Computed values

crystal & system & theory & remark & result \\
\hline
bare W(110) & reaction Ru(acac)2(CO)2 → C12H13O6Ru* + H* (by C-H scission; Ru(acac)2(CO)2 = bis(acetylacetonato)dicarbonylruthenium), 1.48 nm² cell & r²SCAN+rVV10 & this method missed its lab check on barriers; a lower path may exist & saddle-point energy relative to the isolated reactants -4.38 eV \\
p-OSG (SiCOH) with 2 CH3 per 3 Si (cell composition Si27C18O45H54) & reaction Si-CH3 + HF → Si-F + CH4 of one molecule with one Si-CH3 bond, mean of representative bonds, n = 3 & rev-vdW-DF2 on r²SCAN+rVV10 geometries & barely checked against measurements; the glass is a bond-switching model; probably about 0.2 eV too low, to judge by coupled cluster on molecules & relative TS energy ΔETS (w.r.t. the gas-phase reactant and guest-free glass) 1.45 eV; activation energy relative to the molecule's lowest-energy state next to the bond 1.81 eV \\
a-TiO2 slab with 4.1 surface OH per nm² & reaction O-[C3H9Si]* + MoO2Cl2 → O-MoOCl2(O[C3H9Si])* at a full inhibitor layer of (dimethylamino)trimethylsilane (bound by SiMe3(NMe2) + H* → SiC3H9* + C2H7N; 3.4 per nm²), less one molecule per cell,, 1.46 nm² supercell & optB88-vdW//r²SCAN+rVV10 & not checked against measurements; one patch of a glass that a learned potential made & saddle-point energy relative to the isolated reactants 0.68 eV; activation barrier relative to the adsorbed state 1.53 eV; reaction energy with the products still adsorbed, referenced to the separated reactants -0.83 eV \\
hydroxylated α-cristobalite SiO2(101) with 4.9 single silanols per nm² & reaction O-H* + Mn(EtCp)2 → O-Mn(EtCp)* + EtCpH (first ligand exchange), 1.63 nm² surface cell & ωB97M-V//r²SCAN+rVV10 & r2SCAN+rVV10 missed its lab check on barriers; a higher saddle may lie on the way; a spin crossing wasn't calculated; the gas's spin state is unsure & energy of the transition state above the separated reactants -0.50 eV \\
a-HfO2 slab with 6.7 surface OH per nm² & reaction O-H* + HfCp2Cl2 → O-Hf(C5H5)2Cl* + HCl (HfCp2Cl2 = dichlorobis(cyclopentadienyl)hafnium) at a full inhibitor layer of (dimethylamino)trimethylsilane (bound by SiMe3(NMe2) + H* → SiC3H9* + C2H7N; 2.5 per nm²), 1.19 nm² supercell & ωB97M-V//r²SCAN+rVV10 & not checked against measurements; one patch of a glass that a learned potential made & saddle-point energy relative to the isolated reactants 1.01 eV; activation barrier relative to the adsorbed state 1.96 eV; ΔE‡ shift of the TS level by the inhibitor (inhibited − uninhibited, best site on each) 1.62 eV; net reaction energy with reactants and products at infinite separation 1.68 eV \\
bare Ru(0001) & reaction [C8H10N]* + HfCp(NMe2)3 → NMe2* + [C8H10N]Hf(C5H5)(NMe2)2* (HfCp(NMe2)3 = (cyclopentadienyl)tris(dimethylamido)hafnium) at a full inhibitor layer of N,N-dimethylaniline (bound by PhNMe2 → C8H10N* + ½ H2; 1.9 per nm²), 1.57 nm² cell & optB88-vdW//r²SCAN+rVV10 & not checked against measurements; from a constrained structure, not a true saddle & saddle-point energy relative to the isolated reactants 4.49 eV; activation barrier relative to the adsorbed state 5.44 eV \\
Cu (111), bare & reaction [C4H9S]* + CoCp2 → C5H5* + [C4H9S]Co(C5H5) (CoCp2 = bis(cyclopentadienyl)cobalt) at a full inhibitor layer of butanethiol (bound by BuSH → C4H9S* + ½ H2; 6.1 per nm²), 1.48 nm² supercell & r²SCAN+rVV10 & not checked against measurements; an inhibitor lifts off the surface, over an unknown barrier; from a constrained structure, not a true saddle & saddle-point energy relative to the isolated reactants 4.44 eV; activation barrier relative to the adsorbed state 4.77 eV \\
a-Al2O3 slab with 7.2 surface OH per nm² & reaction Mo(CO)6 → Mo(CO)5* + CO at a full inhibitor layer of bis(dimethylamino)dimethylsilane (bound by SiMe2(NMe2)2 + H* → SiC4H12N* + C2H7N; 1.8 per nm²), less one molecule per cell,, 1.11 nm² supercell & HSE06-D3(BJ)//r²SCAN+rVV10 & not checked against measurements; an unconfirmed saddle; one patch of a glass that a learned potential made; the slab has a lower form & saddle-point energy relative to the isolated reactants 0.29 eV; activation barrier relative to the adsorbed state 1.15 eV \\
amorphous Si3N4 with 4.3 NH2 and 4.3 NH per nm² & reaction [C5H7O2]* + MoCp2H2 → H* + [C5H7O2]MoH(C5H5)2 (MoCp2H2 = bis(cyclopentadienyl)dihydridomolybdenum) at a full inhibitor layer of acetylacetone (enol) (bound by Hacac + NH2* → C5H7O2* + NH3; 3.4 per nm²), 1.16 nm² cell & r²SCAN+rVV10 & not checked against measurements; a structure isn't fully relaxed; from a constrained structure, not a true saddle; its edge-sharing tetrahedra may be unusually reactive; one patch of a glass that a learned potential made; the slab has a lower form & saddle-point energy relative to the isolated reactants 5.70 eV; activation barrier relative to the adsorbed state 6.38 eV \\
hydrogenated amorphous silicon carbonitride (a-SiCN:H, 39 at.% H, Si36N22C28H54 cell) & reaction Si-N + H2O → Si-OH + H-N of one molecule with one Si-N bond, for one representative 1.72 Å Si–N bond, attacked Si coordinated by 4 N, leaving N by 3 Si, at 120° and 127° to the breaking bond & r²SCAN+rVV10 & barely checked against measurements; the glass is a bond-switching model; other bonds change too; probably about 0.2 eV too low, to judge by coupled cluster on molecules; the attacked bond doesn't fully break & relative TS energy ΔETS (w.r.t. the gas-phase reactant and guest-free glass) 1.42 eV; activation energy relative to the molecule's lowest-energy state next to the bond 1.82 eV \\
amorphous WO3 with 4.1 OH per nm² (a model of tungsten's native oxide) & reaction Hf(NMe2)4 → HfC8H24N4(H2)* (in which the surface's O-H bond parts, with what it took from the surface in brackets; Hf(NMe2)4 = tetrakis(dimethylamido)hafnium) at a full inhibitor layer of acetic acid (bound by AcOH + OH* → C2H3O2* + H2O; 3.4 per nm²), less one molecule per cell,, 1.46 nm² cell & rev-vdW-DF2//r²SCAN+rVV10 & not checked against measurements; one patch of a glass that a learned potential made & saddle-point energy relative to the isolated reactants -0.51 eV; activation barrier relative to the adsorbed state 0.75 eV; reaction energy with the products still adsorbed, referenced to the separated reactants -2.78 eV \\
bare TiN(100) surface & reaction MoOF4 → MoOF3* + F* at a full inhibitor layer of butanethiol (bound by BuSH → C4H9S* + ½ H2; 5.6 per nm²), less one molecule per cell,, 1.78 nm² supercell & r²SCAN+rVV10 & not checked against measurements; from a constrained structure, not a true saddle; the inhibitors move aside, over an unknown barrier; the reference layer relaxed to a lower form; the top may be a constrained point on the way into the layer & saddle-point energy relative to the isolated reactants -0.87 eV; ΔE‡ shift of the TS level by the inhibitor (inhibited − uninhibited, best site on each) 3.19 eV \\
bare Mo(110) & reaction SiH2(NEt2)2 → SiH(NEt2)2* + H* (SiH2(NEt2)2 = bis(diethylamino)silane) at a full inhibitor layer of (dimethylamino)trimethylsilane (bound by SiMe3(NMe2) → SiC5H14N* + ½ H2; 2.0 per nm²), 1.54 nm² cell & rev-vdW-DF2//r²SCAN+rVV10 & not checked against measurements; the inhibitors move aside, over an unknown barrier; the top may be a constrained point on the way into the layer & saddle-point energy relative to the isolated reactants 0.21 eV \\
Si32P4O74 model of phosphosilicate glass with one phosphorus atom per eight silicon atoms & reaction Si-O + HF → Si-F + H-O of one molecule with one Si-O bond, site selected as typical, Si–O distance 1.62 Å, first shell of 4 O for the attacked Si and 2 Si for the leaving O, Si–O–Si = 148° & rev-vdW-DF2 on r²SCAN+rVV10 geometries & barely checked against measurements; the glass is a bond-switching model; probably about 0.2 eV too low, to judge by coupled cluster on molecules & relative TS energy ΔETS (w.r.t. the gas-phase reactant and guest-free glass) 1.07 eV; activation energy relative to the molecule's lowest-energy state next to the bond 1.29 eV \\
Cu2O(100) with 5.6 bridging OH per nm² (a model of copper's native oxide) & reaction O-H* + Ru(tmm)(CO)3 → O-Ru(CO)3(tmm·H)* (Ru(tmm)(CO)3 = tricarbonyl(trimethylenemethane)ruthenium) at a full inhibitor layer of acetylacetone (enol) (bound by Hacac + OH* → C5H7O2* + H2O; 2.8 per nm²), 1.43 nm² cell & HSE06-D3(BJ)//r²SCAN+rVV10 & not checked against measurements; a higher saddle may lie on the way; from a constrained structure, not a true saddle; the true top may be higher & saddle-point energy relative to the isolated reactants 2.66 eV; activation barrier relative to the adsorbed state 3.10 eV; ΔE‡ shift of the TS level by the inhibitor (inhibited − uninhibited, best site on each) 2.35 eV \\
MgSiO3 in non-crystalline form & reaction Si-O + H2O → Si-OH + H-O of one molecule with one Si-O bond, single reaction site chosen for low E_product, 1.71 Å bond, first shell of attacked Si: 4 O, of leaving O: 2 Si and 1 Mg, θ at O = 112° and 112° relative to the bond & PBE0-D3(BJ) on r²SCAN+rVV10 geometries & barely checked against measurements; a learned potential made the glass; other bonds change too; probably about 0.2 eV too low, to judge by coupled cluster on molecules; the search is unsure in glasses with a metal; counted from a lower form of the glass & relative TS energy ΔETS (w.r.t. the gas-phase reactant and guest-free glass) 2.05 eV \\